First-principles data

Task: estimate the GGA-PBEsol result for Al-site Ge in AlAgCs$_2$Cl$_6$ [No. 225] (1 in 4) (remark: doubtful).
Answer: cell spin magnetic moment 0.236 Bohr magnetons and maximum local spin moment 0.039 Bohr magnetons

Q: What does GGA-PBEsol give for Cd-site Na in alpha-cadmium indium selenide (under +1% of biaxial strain in the (001) plane, 1 in 4) (remark: doubtful)?
A: The cell spin magnetic moment is 0.065 Bohr magnetons and the maximum local spin moment is 0.006 Bohr magnetons.

Q: What does GGA-PBEsol give for a neutral Mg monovacancy (6-fold site) in Mg$_2$SiGeO$_6$ [No. 8] (30-atom cell)?
A: The cell spin magnetic moment is 2 Bohr magnetons and the maximum local spin moment is 0.464 Bohr magnetons.

Task: estimate the GGA-PBEsol result for Sb-site Sn in PbSb$_2$O$_3$S$_3$ [No. 8] (1 in 6).
Answer: cell spin magnetic moment 1 Bohr magnetons and maximum local spin moment 0.261 Bohr magnetons

Task: estimate the MS2 result for Be-site B in BeNaAs [No. 194] (1 in 8).
Answer: cell spin magnetic moment 0.979 Bohr magnetons and maximum local spin moment 0.242 Bohr magnetons

Q: What does GGA-PBE give for La substituting for Sr in cubic SrTiO3 [Pm-3m] (14.3% La) (remark: doubtful)?
A: The cell spin magnetic moment is 0.324 Bohr magnetons and the maximum local spin moment is 0.044 Bohr magnetons.

Task: estimate the PBE+D3(BJ) result for Al-site Ge in a sheet of AlPN$_2$ (12.5% Ge) (remark: doubtful).
Answer: cell spin magnetic moment 0.097 Bohr magnetons and maximum local spin moment 0.016 Bohr magnetons

Q: What does GGA-PBEsol give for a neutral Mo-on-Se antisite in a sheet of MoSSe (36-atom cell)?
A: The cell spin magnetic moment is 2 Bohr magnetons and the maximum local spin moment is 1.518 Bohr magnetons.

Q: What does HSE give for S-site As (site 3 of 3) in a sheet of ZrHf$_4$S$_{10}$ (5% As) (remark: doubtful: the k-mesh, or the interpolation on it, may be too coarse)?
A: The cell spin magnetic moment is 1 Bohr magnetons and the maximum local spin moment is 0.230 Bohr magnetons.

Task: estimate the mBJ result for O-site N (6-fold site) in TiZrSr$_2$O$_6$ [No. 87] (4.17% N).
Answer: cell spin magnetic moment 1 Bohr magnetons and maximum local spin moment 0.673 Bohr magnetons

Q: What does GGA-PBEsol give for a neutral Al-on-As antisite in CuAu-I AlInAs$_2$ (32-atom cell) (remark: doubtful)?
A: The cell spin magnetic moment is 0.118 Bohr magnetons and the maximum local spin moment is 0.009 Bohr magnetons.

Task: estimate the vdW-DF result for neutral interstitial H in 2H-zinc selenide (36-atom cell).
Answer: cell spin magnetic moment 1 Bohr magnetons and maximum local spin moment 0.385 Bohr magnetons